Simulation summary

formula & space group & system & method & shortest interatomic distance to S at the core in charge state +1 [angstrom] & Löwdin charge on S at the dislocation core in charge state +1 [e] & core-centre distance of the minimum-energy site, charge +1 [angstrom] & excess Voronoi volume of its most stable site in the clean dislocation core, for charge state +1 [%] \\
\hline
AlN & P63mc & S on N's site at the threading edge (a-type) dislocation, Burgers vector 1/3⟨11-20⟩, line along [0001], glide plane (1-100), core structure: 4 ring, one defect per 10.0 Å of line & r2SCAN meta-GGA & 2.43 & -0.26 & 0.5 & 16.3 \\